Within r2SCAN+U, rhombohedral Sr3PuO6 in R-3 is found to have a volume of 17 Å³ per atom. tetragonal MoPd5Ag2 in I4/mmm was studied in r2SCAN meta-GGA, where its volume equals 15 Å³ per atom. Within r2SCAN meta-GGA, YPtAl in Pnma is found to have a volume of 20 Å³ per atom. tetragonal Rh3Ir2Pd in P4/mmm was studied in r2SCAN meta-GGA, where its volume equals 14 Å³ per atom. Cs3NaV2Cl9 in C2/m was studied in r2SCAN+U+rVV10, where its volume equals 26 Å³ per atom. Within r2SCAN meta-GGA, tetragonal YIrPtGe2 in P4/nmm is found to have a volume of 18 Å³ per atom. MgNbRhZn in F-43m was studied in r2SCAN meta-GGA, where its volume equals 16 Å³ per atom. Within r2SCAN meta-GGA, rhombohedral Ba7In(BO3)6 in R-3 is found to have a volume of 15 Å³ per atom.